Calculated properties

r2SCAN on r2SCAN+rVV10 geometries run on bare a-InGaZnO4, surface Zn atom (bonded to 3 O, and to N of the adsorbate; 1.6 Å below the adsorbate-free surface's top heavy atom; one of 2 alike) beside intact adsorbed N2H4, θ = 0.86 nm⁻² (remark: one small patch, and a learned potential made the glass) finished: Bader charge of Zn (ground state) = 1.27 e, Bader charge of Zn (with the core hole, counting its charge) = 1.87 e, range of the initial-state Zn 2p3/2 shifts over the like atoms (highest less lowest) = 0.19 eV